1. Co$_4$Ni in Immm, (001) surface, 12.2 Å film: SevenNet-0 (machine-learned potential) γ$_{surf}$ 2.17 J m-2
2. ZnHgS$_2$ in Pmc2$_1$: HSE (remark: doubtful: it includes the strain energy of another functional's geometry) enthalpy of mixing ΔH$_{mix}$ from the P63mc end members ZnS and HgS 11.00 meV per atom
3. Ti3FeRh2 in P4/mmm, (101) surface, 5.6 Å film: r²SCAN (remark: doubtful) N(E) within ~0.2 eV of E$_F$ 0.592 states/eV per atom
4. Cd4HgSTe4 in R3m, (11-20) surface, 9.0 Å film: EV93 E$_{vac}$ − E$_{CBM}$ 3.52 eV